Relaxed structures from a DFT study of As on P's site at the P core of the 30° Shockley partial in InP (F-43m)

They can include metastable forms and reference structures, such as a clean host or a free molecule. Learned potentials proposed many of the starting structures, and made any amorphous part.

The defect in the dipole's cell (AsIn288P287, charge -2), relaxed in r2SCAN:
576
Lattice="22.3452 -20.4671 0.9988 21.172 20.4671 -0.9253 0 0 16.707" pbc="T T T"
P 13.01 9.792 -0.402
In 27.556 7.233 -0.254
P 27.524 9.787 -0.253
In 15.437 10.632 -0.272
In 29.918 10.676 -0.342
P 17.899 6.386 -0.227
P 25.15 6.379 -0.193
In 20.314 7.228 -0.19
P 20.292 9.785 -0.204
In 22.705 10.636 -0.199
P 15.468 13.195 -0.244
P 22.712 13.192 -0.157
In 17.893 14.043 -0.165
In 25.123 14.053 -0.196
In 25.221 3.824 -0.134
P 17.963 16.6 -0.069
P 25.158 16.603 -0.108
In 22.938 0.416 0.023
In 20.389 17.468 -0.043
P 13.346 -0.431 0.073
In 13.469 -2.978 0.249
In 27.995 -2.981 0.235
P 30.53 -7.232 0.394
In 11.148 -6.409 0.437
P 11.108 -3.882 0.417
P 32.974 -3.742 0.37
In 32.949 -6.323 0.486
P 8.743 -7.255 0.622
In 6.391 -2.978 0.747
In 35.415 -2.928 0.854
P 6.511 -0.433 0.93
In 4.158 0.438 0.973
P 42.938 -0.441 1.13
In 40.554 0.425 1.185
P 35.615 -0.396 1.288
P 4.41 2.992 1.252
In 6.866 3.808 1.302
P 6.929 6.38 1.434
In 35.925 3.888 1.523
P 35.972 6.438 1.559
In 9.369 7.194 1.619
P 11.899 2.919 1.739
P 33.52 3.128 1.692
In 31.149 7.303 1.703
P 31.131 9.846 1.73
In 11.796 10.671 1.667
P 9.801 -0.581 1.759
In 14.294 3.813 1.844
P 14.249 6.381 1.767
P 28.767 6.393 1.829
P 16.659 9.788 1.826
In 26.316 10.635 1.842
In 28.828 3.833 1.889
P 21.527 6.376 1.905
In 16.669 7.226 1.851
In 23.938 7.226 1.895
P 23.908 9.781 1.887
In 19.079 10.636 1.883
P 19.099 13.195 1.925
P 26.309 13.186 1.883
In 21.517 14.052 1.94
P 31.262 -0.455 1.978
P 19.182 2.976 1.952
P 26.43 2.972 1.958
In 21.592 3.819 1.968
P 21.579 16.609 2.038
In 23.999 17.48 2.004
P 16.896 -0.421 2.135
P 24.177 -0.442 2.106
In 19.302 0.422 2.109
In 26.575 0.417 2.07
In 12.06 0.367 2.156
P 19.526 -17.481 2.306
In 21.937 -16.621 2.264
P 22.008 -14.061 2.344
P 19.584 -7.236 2.349
In 21.994 -6.393 2.337
P 21.928 -3.838 2.256
In 17.061 -2.972 2.274
In 24.34 -2.994 2.268
In 33.504 0.662 2.335
In 17.202 -13.189 2.399
In 24.428 -13.214 2.354
P 24.448 -10.652 2.378
P 17.204 -10.636 2.42
In 19.611 -9.791 2.375
In 26.872 -9.815 2.426
P 26.859 -7.253 2.387
In 14.732 -6.372 2.424
P 14.664 -3.82 2.36
P 29.232 -3.841 2.356
In 31.651 -2.952 2.395
In 12.363 -9.766 2.542
In 29.28 -6.4 2.462
In 9.921 -2.957 2.52
P 31.731 -10.689 2.567
P 12.327 -7.213 2.554
P 34.164 -7.218 2.603
In 7.538 -6.415 2.725
In 36.599 -6.399 2.832
P 7.551 -3.882 2.811
P 36.657 -3.839 2.925
In 39.106 -3.009 3.027
In 7.872 0.336 3.041
P 3.008 -0.427 3.094
In 0.615 0.431 3.165
P 39.361 -0.461 3.254
In 36.974 0.372 3.36
As 8.119 2.944 3.468
P 37.097 2.956 3.573
P 10.597 6.331 3.742
In 34.771 7.287 3.654
In 10.636 3.743 3.774
In 32.38 3.993 3.806
P 32.345 6.521 3.795
In 13.009 7.221 3.836
P 13.013 9.797 3.776
In 29.928 10.668 3.835
In 27.558 7.242 3.919
P 27.526 9.795 3.922
In 15.437 10.641 3.904
P 15.461 13.205 3.933
P 15.53 2.971 3.971
P 30.037 2.97 3.964
In 17.949 3.816 4.027
In 25.217 3.824 4.037
P 17.891 6.375 3.953
P 25.154 6.38 3.98
In 20.308 7.222 3.988
P 20.289 9.781 3.973
In 22.704 10.635 3.979
P 22.715 13.192 4.021
In 17.888 14.046 4.015
In 25.127 14.052 3.986
In 30.122 0.39 4.105
P 22.816 2.97 4.062
P 17.951 16.603 4.12
P 25.173 16.608 4.08
In 20.377 17.469 4.135
P 27.734 -0.453 4.194
P 20.566 -0.436 4.181
In 15.646 0.418 4.216
In 22.961 0.416 4.177
P 23.137 -17.475 4.347
P 18.304 -3.835 4.35
In 20.705 -2.987 4.331
P 13.226 -0.428 4.341
In 18.317 -16.63 4.402
In 25.567 -16.623 4.352
P 25.635 -14.06 4.446
In 20.802 -13.211 4.436
P 23.211 -7.246 4.432
In 18.368 -6.388 4.433
P 25.566 -3.85 4.374
In 27.984 -2.996 4.418
P 18.392 -14.066 4.473
In 28.066 -13.223 4.516
P 20.817 -10.651 4.461
P 28.094 -10.654 4.528
In 15.996 -9.787 4.513
In 23.232 -9.804 4.462
P 15.966 -7.238 4.489
In 25.631 -6.407 4.464
P 32.986 -3.73 4.544
In 13.454 -2.974 4.457
P 13.593 -10.636 4.595
In 30.522 -9.803 4.635
P 30.533 -7.226 4.571
In 11.115 -6.347 4.656
In 32.952 -6.315 4.662
P 11.049 -3.779 4.679
P 8.734 -7.255 4.804
In 6.42 -3.014 4.941
In 35.453 -2.971 5.024
P 6.652 -0.459 5.148
In 33.586 0.656 5.132
In 4.252 0.429 5.187
P 42.898 -0.438 5.301
In 40.505 0.427 5.378
P 35.827 -0.472 5.489
P 4.419 2.989 5.453
In 6.851 3.849 5.576
P 6.925 6.408 5.63
In 35.95 3.896 5.674
P 35.978 6.443 5.726
In 9.369 7.203 5.803
In 11.796 10.673 5.844
P 33.562 3.106 5.863
P 14.234 6.359 5.949
In 31.141 7.302 5.903
P 31.13 9.841 5.915
P 11.855 2.887 5.952
In 14.28 3.788 6.041
In 28.816 3.834 6.03
P 28.759 6.392 6.001
In 16.658 7.215 6.028
P 16.652 9.778 6
In 26.316 10.628 6.021
P 19.197 2.976 6.125
P 26.421 2.97 6.129
In 21.604 3.822 6.143
P 21.532 6.377 6.08
In 23.942 7.225 6.069
P 23.907 9.779 6.064
In 19.074 10.627 6.059
P 19.097 13.186 6.098
P 26.303 13.179 6.068
In 21.513 14.047 6.116
P 31.465 -0.382 6.182
P 21.571 16.604 6.209
In 23.986 17.479 6.183
P 16.979 -0.437 6.255
P 24.151 -0.448 6.286
In 19.365 0.424 6.255
In 26.538 0.416 6.265
In 21.929 -16.621 6.44
P 21.925 -3.84 6.431
In 17.097 -2.989 6.435
In 24.336 -2.998 6.445
P 19.514 -17.48 6.482
P 22.005 -14.06 6.521
In 24.425 -13.208 6.534
In 19.612 -9.792 6.55
P 19.583 -7.237 6.523
In 21.993 -6.394 6.513
P 14.712 -3.861 6.505
P 29.257 -3.817 6.531
In 12.099 0.38 6.535
In 17.208 -13.188 6.57
P 17.204 -10.635 6.595
P 24.449 -10.647 6.555
In 26.874 -9.807 6.609
P 26.867 -7.242 6.566
In 14.757 -6.41 6.586
In 29.29 -6.382 6.639
In 31.679 -2.907 6.571
P 31.73 -10.684 6.746
In 12.379 -9.826 6.692
P 12.364 -7.285 6.676
P 34.161 -7.217 6.78
In 7.537 -6.444 6.919
In 9.932 -3.1 6.908
In 36.595 -6.402 7.02
P 7.53 -3.905 7.03
P 36.643 -3.844 7.131
In 39.083 -2.993 7.211
P 2.989 -0.428 7.245
In 0.602 0.434 7.311
In 7.662 0.426 7.347
P 39.299 -0.44 7.459
In 36.911 0.457 7.605
P 8.088 2.955 7.65
P 9.939 -0.635 7.766
P 37.094 3.012 7.762
In 34.767 7.264 7.831
P 10.577 6.315 7.921
In 10.565 3.726 7.972
In 32.362 3.902 7.955
P 32.354 6.453 7.962
In 12.996 7.208 8.016
P 13.005 9.786 7.952
In 29.916 10.65 8.019
P 15.567 2.973 8.146
P 29.996 2.999 8.13
P 17.9 6.388 8.128
In 27.555 7.224 8.1
P 27.52 9.777 8.101
In 15.433 10.628 8.082
P 15.463 13.19 8.109
In 30.172 0.452 8.211
P 22.821 2.969 8.241
In 17.975 3.833 8.199
In 25.224 3.822 8.217
P 25.149 6.376 8.159
In 20.317 7.229 8.164
P 20.289 9.785 8.151
In 22.704 10.634 8.156
P 22.706 13.189 8.2
In 17.888 14.04 8.187
In 25.116 14.045 8.169
P 27.779 -0.437 8.342
P 17.953 16.597 8.283
P 25.14 16.596 8.261
In 20.376 17.467 8.309
P 20.563 -0.434 8.368
In 15.861 0.432 8.36
In 22.957 0.415 8.365
P 23.124 -17.474 8.525
In 25.551 -16.62 8.54
P 18.31 -3.839 8.531
P 25.574 -3.841 8.549
In 20.71 -2.986 8.509
P 13.53 -0.491 8.456
In 18.327 -16.616 8.585
P 25.631 -14.058 8.624
In 20.801 -13.204 8.614
P 20.817 -10.645 8.638
In 23.232 -9.799 8.64
P 23.213 -7.24 8.609
In 18.369 -6.393 8.612
In 25.633 -6.399 8.641
In 13.55 -3.046 8.62
In 27.993 -2.982 8.588
P 18.391 -14.055 8.653
In 28.061 -13.22 8.717
P 28.09 -10.652 8.714
In 15.991 -9.802 8.692
P 15.968 -7.25 8.672
P 30.528 -7.227 8.75
P 32.973 -3.74 8.724
P 13.588 -10.655 8.776
In 30.519 -9.803 8.815
In 11.185 -6.568 8.816
In 32.948 -6.321 8.84
P 11.23 -4.059 8.832
P 8.744 -7.281 8.987
In 6.366 -2.991 9.135
In 35.414 -2.926 9.206
P 6.436 -0.444 9.379
In 4.094 0.448 9.398
P 42.918 -0.441 9.463
In 40.538 0.429 9.526
P 35.614 -0.393 9.636
P 4.41 2.995 9.632
In 6.878 3.788 9.745
P 6.927 6.363 9.812
In 35.924 3.887 9.876
P 35.969 6.436 9.914
P 9.997 -0.657 10.02
P 33.518 3.127 10.045
In 9.361 7.194 9.986
In 11.793 10.668 10.022
P 11.9 2.906 10.092
P 14.248 6.377 10.12
In 31.148 7.285 10.058
P 31.136 9.825 10.086
In 14.305 3.813 10.204
In 28.827 3.826 10.243
P 28.764 6.384 10.183
In 16.669 7.225 10.206
In 23.945 7.23 10.248
P 16.655 9.785 10.18
P 23.912 9.785 10.241
In 19.075 10.632 10.238
In 26.322 10.637 10.197
P 26.319 13.188 10.239
P 31.259 -0.454 10.333
P 19.202 2.98 10.304
P 26.429 2.969 10.312
In 21.608 3.827 10.32
P 21.535 6.382 10.257
P 19.09 13.19 10.278
In 21.506 14.045 10.297
In 26.574 0.415 10.425
P 21.553 16.6 10.391
In 23.966 17.472 10.368
P 17.009 -0.434 10.481
P 24.176 -0.441 10.462
In 12.273 0.381 10.481
In 19.386 0.429 10.461
In 21.925 -16.616 10.622
P 21.929 -3.836 10.611
In 17.12 -2.987 10.624
In 24.34 -2.993 10.621
P 19.516 -17.479 10.66
P 22.001 -14.056 10.698
In 24.421 -13.209 10.713
P 24.443 -10.648 10.734
In 19.609 -9.791 10.729
P 19.583 -7.236 10.705
P 26.854 -7.249 10.746
In 21.993 -6.391 10.691
P 14.742 -3.87 10.715
P 29.229 -3.839 10.711
In 31.649 -2.952 10.749
In 33.503 0.661 10.689
In 17.2 -13.191 10.753
P 17.201 -10.637 10.777
In 26.867 -9.81 10.792
In 14.768 -6.418 10.774
In 29.277 -6.398 10.819
P 31.726 -10.69 10.922
In 12.391 -9.857 10.896
P 12.39 -7.325 10.907
In 9.999 -3.118 10.852
P 34.161 -7.22 10.956
In 7.551 -6.412 11.091
In 36.595 -6.401 11.185
P 7.574 -3.87 11.174
P 36.652 -3.84 11.278
In 39.099 -3.009 11.38
In 7.891 0.325 11.418
P 2.906 -0.437 11.457
In 0.541 0.439 11.517
P 39.356 -0.46 11.602
In 36.969 0.373 11.712
P 8.163 2.885 11.8
P 37.09 2.958 11.93
In 34.776 7.273 12.022
In 10.614 3.706 12.141
P 10.59 6.303 12.088
P 13.007 9.787 12.128
In 32.379 3.989 12.162
P 32.346 6.516 12.152
In 13.001 7.21 12.191
In 29.928 10.662 12.187
P 15.556 2.976 12.32
P 30.035 2.968 12.32
P 17.901 6.384 12.305
P 25.155 6.38 12.335
In 20.316 7.228 12.341
In 27.559 7.24 12.274
P 20.292 9.784 12.327
P 27.528 9.791 12.276
In 15.431 10.636 12.259
In 22.706 10.637 12.333
P 15.455 13.201 12.286
In 25.126 14.054 12.339
P 22.82 2.972 12.418
In 17.967 3.827 12.375
In 25.22 3.825 12.393
P 22.715 13.192 12.373
In 17.881 14.043 12.37
P 25.171 16.604 12.422
In 15.76 0.425 12.533
In 22.972 0.419 12.543
In 30.12 0.389 12.461
P 17.939 16.6 12.474
In 20.362 17.467 12.492
P 13.391 -0.451 12.613
P 27.731 -0.452 12.552
P 20.58 -0.432 12.562
P 23.121 -17.471 12.704
In 25.553 -16.617 12.722
P 18.318 -3.835 12.725
P 25.562 -3.845 12.732
In 20.716 -2.985 12.695
In 18.308 -16.626 12.758
P 18.385 -14.063 12.831
P 25.629 -14.055 12.802
In 20.794 -13.206 12.792
P 20.81 -10.646 12.818
In 23.226 -9.8 12.818
P 23.206 -7.241 12.789
In 18.374 -6.389 12.796
In 25.625 -6.401 12.821
In 13.504 -3.005 12.776
In 27.981 -2.994 12.774
In 28.067 -13.239 12.893
P 28.094 -10.665 12.887
In 15.999 -9.793 12.878
P 15.975 -7.243 12.865
P 30.531 -7.228 12.925
P 32.985 -3.732 12.898
P 13.601 -10.654 12.979
In 30.519 -9.806 12.992
In 11.164 -6.443 12.973
In 32.95 -6.317 13.016
P 11.145 -3.912 12.965
P 8.752 -7.265 13.155
In 6.403 -2.956 13.291
In 35.452 -2.972 13.379
P 6.548 -0.42 13.483
In 4.183 0.424 13.513
In 33.588 0.654 13.487
P 42.865 -0.44 13.665
In 40.481 0.427 13.737
P 35.831 -0.473 13.845
P 4.432 2.981 13.792
In 6.913 3.736 13.886
In 35.949 3.897 14.036
P 6.94 6.328 13.973
P 35.978 6.444 14.099
P 9.803 -0.585 14.173
P 33.562 3.105 14.22
In 9.366 7.184 14.151
In 11.793 10.666 14.197
P 11.892 2.905 14.281
P 14.247 6.376 14.297
In 31.142 7.307 14.258
P 31.132 9.846 14.27
In 14.29 3.807 14.382
In 28.816 3.836 14.386
P 21.534 6.38 14.435
P 28.761 6.394 14.357
In 16.667 7.225 14.38
In 23.944 7.228 14.423
P 16.657 9.786 14.353
P 23.912 9.783 14.417
In 19.077 10.631 14.413
In 26.321 10.638 14.373
P 26.318 13.188 14.413
P 31.466 -0.383 14.536
P 19.198 2.979 14.48
P 26.421 2.972 14.486
In 21.605 3.824 14.498
P 19.097 13.189 14.451
In 21.514 14.048 14.468
In 23.986 17.477 14.525
P 16.963 -0.427 14.642
In 19.352 0.427 14.63
In 26.537 0.418 14.626
P 21.57 16.603 14.559
P 24.149 -0.444 14.656
In 12.065 0.345 14.673
P 19.503 -17.48 14.836
In 21.915 -16.616 14.795
P 21.923 -3.837 14.799
In 17.089 -2.979 14.798
In 24.334 -2.994 14.806
P 21.999 -14.056 14.874
In 17.207 -13.184 14.933
In 24.418 -13.204 14.888
P 24.446 -10.643 14.907
In 19.61 -9.788 14.912
P 19.58 -7.233 14.891
P 26.866 -7.24 14.918
In 14.751 -6.388 14.949
In 21.99 -6.392 14.874
P 14.701 -3.838 14.88
P 29.257 -3.818 14.884
In 31.679 -2.908 14.925
P 17.202 -10.631 14.963
In 26.872 -9.803 14.96
In 29.29 -6.382 14.993
In 9.937 -2.945 15.049
P 31.728 -10.699 15.095
In 12.378 -9.81 15.067
P 12.363 -7.27 15.061
P 34.159 -7.222 15.133
In 7.548 -6.405 15.257
P 7.561 -3.873 15.345
In 36.593 -6.405 15.375
P 36.642 -3.846 15.486
In 39.083 -2.995 15.569
P 2.954 -0.431 15.587
In 7.98 0.315 15.667
In 0.582 0.436 15.667
P 39.3 -0.442 15.828
In 36.912 0.453 15.966
P 8.147 2.901 15.992
P 37.095 3.008 16.12
In 34.763 7.287 16.198
In 10.592 3.725 16.308
In 32.364 3.909 16.31
P 10.591 6.317 16.266
P 32.354 6.461 16.318
In 13.004 7.215 16.365
P 15.554 2.978 16.493
P 29.999 3.002 16.485
In 17.961 3.827 16.55
In 30.175 0.455 16.565
P 22.816 2.97 16.599
P 20.538 -0.431 16.745
P 27.783 -0.435 16.697
In 15.719 0.424 16.704
P 23.126 -17.472 16.867
In 18.327 -16.617 16.943
In 25.557 -16.619 16.87
P 18.289 -3.827 16.903
P 25.577 -3.84 16.905
In 20.693 -2.984 16.873
P 18.394 -14.057 17.01
P 25.634 -14.057 16.969
In 20.803 -13.205 16.971
In 28.071 -13.233 17.038
P 20.82 -10.646 16.994
In 23.234 -9.799 16.995
P 15.952 -7.228 17.043
P 23.216 -7.241 16.964
In 18.357 -6.382 16.975
In 25.635 -6.398 16.994
P 28.094 -10.662 17.052
In 15.984 -9.781 17.055
P 13.579 -10.627 17.156
In 30.521 -9.809 17.163
